Computed values

[r²SCAN molecular dynamics] dimerized Ge(100) (2×1) with a single H chemisorbed on every dimer atom, recoil ejection of Ge from the surface, kick along the outward normal to Ge, 4 Ge-Ge bonds to the surface, 2.72 Å below the highest atom, 1.28 nm² cell at 0 K, one trajectory at 10.96 eV recoil: local moment μ_Ge (within atomic spheres, t = 9.8 fs) = 0.00 μ_B, local moment μ_Ge (within atomic spheres, t = 21.07 fs) = 0.00 μ_B, local moment μ_Ge (within atomic spheres, t = 33.42 fs) = 0.00 μ_B, local moment μ_Ge (within atomic spheres, t = 46.62 fs) = 0.00 μ_B, local moment μ_Ge (within atomic spheres, t = 59.82 fs) = 0.02 μ_B, local moment μ_Ge (within atomic spheres, t = 73.02 fs) = 0.02 μ_B
[optB86b-vdW on r²SCAN geometries] RhAl (rhodium aluminide) [No. 221], V_Rh migration, diffusion of a constituent element (remark: not checked against measurements; activation energies built on it missed their lab check): Em (3D) = 3.33 eV
[RPBE//rev-vdW-DF2] H/TaSi₂(10-12) (adatom, Si-terminated surface, preadsorbed N at 7.9 nm⁻²), supercell area of 1.53 nm² (remark: the same calculation in rev-vdW-DF2 missed its lab check on clean surfaces; the surface itself rearranges; the search may have missed a lower arrangement of the layer; may include a further rebuilding of the surface): formation energy referenced to gas-phase H₂ = -1.03 eV, ΔE_ads relative to the clean surface (positive = weaker adsorption) = -0.82 eV
[HSE06 (relaxed in HSE06)] interstitial H in amorphous In-Ga-O with an In/Ga atomic ratio of 2/1, sample average, EF set to the CBM, μ = ½E(H₂) (remark: a learned potential made the glass; the activation energy is too high, to judge by measurements): formation plus migration energy for long-range diffusion, from the lowest-energy site, charge state +1 = 0.10 eV
[r2SCAN meta-GGA] amorphous In-Ga-Zn oxide (In:Ga:Zn = 1:1:2), Ga atom (with a share of the trapped electrons; neighbours O at 1.87, 1.91 and 1.94 Å; nearest metal Zn at 2.46 Å; 1.51 Å from the defect) at an O vacancy with one H 2.1 Å away (charge -1; as H on metal; the missing O was bonded to 1 Ga and 3 Zn; the metals nearest to the vacant site are Ga at 1.5 Å, Zn at 1.7 Å, Zn at 1.8 Å, Zn at 2.0 Å and Zn at 3.3 Å) (remark: not checked against measurements; a learned potential made the glass; it may ionize in a larger cell; metals trap two of the electrons, and in HSE06 such forms are almost never as stable as charge +1; without the cell's charged background, about 0.2 eV higher per unit of positive charge; with the core hole its sign may differ): ΔEB(Ga 1s, initial state) with respect to the pristine-film Ga average = -0.04 eV, initial-state Ga 1s core-level binding energy shift relative to the same atom in the defect-free structure = 0.12 eV
[PBEsol on r²SCAN geometries] Mo₃Si (trimolybdenum silicide) [No. 223], Sb impurity, Δμi ≤ 0 and vacancy E_f ≥ 0 as the only bounds on the rich limits, no limits from other compounds (remark: the same calculation in r2SCAN missed its lab check; this route is in doubt): equilibrium Ea for Mo-vacancy-assisted diffusion from the ground-state site, Mo-rich = 6.71 eV, Q (V_Mo mechanism, equilibrium, Si-rich, from the most stable site) = 4.24 eV
[r2SCAN meta-GGA] ScAl [No. 221], freestanding 0.24 nm thick membrane with (110) surface orientation, made, 1 monolayer (remark: the relaxation wasn't fully converged; magnetic here, unlike the bulk, perhaps spuriously): highest atom-resolved magnetic moment = 0.24 μ_B, minimum local magnetic moment (negative if antiparallel to the largest) = 0.01 μ_B, Σμ_i over all atoms in the 2-atom cell = 0.25 μ_B
[HSE06 on r²SCAN+rVV10 geometries] lanthanum-doped o-HfO₂ (Pbcn), dopant content 12.5% of cation sites, compensating oxygen-vacancy content 3.12% of oxygen sites, in-plane lattice fixed to the polar phase's (001) plane at -2% biaxial strain, most stable orientation of this phase, one Hf₂₈La₄O₆₂ special quasirandom structure (remark: not checked against measurements; the polar phase is strongly distorted): energy relative to the polar orthorhombic Pca2_1 film = -11.7 meV per formula unit
[r2SCAN meta-GGA] baddeleyite (zirconium dioxide), Mg_Zr–N_O, charge +2, at a 3-fold site of O, C1 symmetry, local vibrational mode: the highest of 2, mainly a stretch of O-N: KE(defect N)/KE(mode) = 0.53, fractional contribution to the kinetic energy of the mode from one oxygen atom located 1.31 Å from the defect nitrogen = 0.39, fractional contribution to the kinetic energy of the mode from one oxygen atom located 1.37 Å from the defect nitrogen = 0.08
[PBEsol + non-self-consistent spin-orbit coupling on rescaled r²SCAN geometries] AuAl₂ (purple plague) [No. 225], freestanding 0.64 nm thick membrane with (110) surface orientation, made, thickness of 3 atomic planes: density of states at the Fermi level = 0.448 states/(eV atom)
[r²SCAN+rVV10 on rescaled rev-vdW-DF2 geometries] inward transport of nitrogen atoms at the (110)-oriented copper surface, N areal density 1.8 nm⁻², from the energetically preferred site in the top 2.15 Å to that 2.15–4.3 Å below the surface (remark: the same calculation in rev-vdW-DF2 missed its lab check; a host atom moved far off its site; a whole plane shifted sideways, so it may depend on the slab's size): ZPE-uncorrected overall barrier = 1.19 eV
[rev-vdW-DF2 on r²SCAN+rVV10 geometries] non-crystalline Zr₂Al₂O₇, reaction Al-O + H2 → Al-H + H-O of one molecule with one Al-O bond, at a representative 2.08 Å Al–O bond, attacked Al coordinated by 5 O, leaving O by 2 Al and 2 Zr at 91°, 94° and 109° to the bond (remark: not checked against measurements; a learned potential made the glass; the search is unsure in glasses with a metal): energy of the molecular precursor state relative to the gas-phase molecule plus the empty glass = 1.16 eV
[r2SCAN meta-GGA] Ti₂CN [No. 141], La_Ti defect, ordered phase of the alloy (remark: not checked against measurements): dissolution energy of La with elemental bulk La and Ti as reference states = 6.25 eV
[r2SCAN meta-GGA] Si (silicon) [No. 227], interstitial calcium atom at the Frank partial dislocation bounding an extrinsic stacking fault, Burgers vector 1/3⟨111⟩, line along ⟨110⟩, fault plane (111), core structure: 5/7 ring, with every atom fourfold, one defect per 15.4 Å of line (remark: not checked against measurements): Fermi level above the bulk VBM at which the defect at the core changes between charge states +2 and +1 = 0.29 eV, (+2/+1) transition level above the bulk valence band maximum for the defect in bulk material = 0.57 eV
[G0W0@ωB97X-D3(BJ)//ωB97X-D3(BJ)] gaseous Rh(acac)(C4H6), name: (acetylacetonato)(butadiene)rhodium (remark: not checked against measurements): BE of occupied level 7 (levels counted from the highest, degeneracies grouped) = 10.8 eV, BE of occupied level 8 (levels counted from the highest, degeneracies grouped) = 11.9 eV, BE of occupied level 9 (levels counted from the highest, degeneracies grouped) = 12.2 eV, BE of occupied level 10 (levels counted from the highest, degeneracies grouped) = 12.8 eV, BE of occupied level 11 (levels counted from the highest, degeneracies grouped) = 13.2 eV, BE of occupied level 12 (levels counted from the highest, degeneracies grouped) = 13.5 eV
[r2SCAN meta-GGA] a-InGaZnO (In:Ga:Zn = 2:1:2), In atom (bonded to 6 O at 2.14 to 2.41 Å), quenched structure 6, no defects (remark: such values missed their lab check, which had only other elements; a learned potential made the glass): ¹¹⁵In quadrupolar coupling constant C_Q = -143 MHz, asymmetry ηQ of the quadrupole coupling tensor = 0.85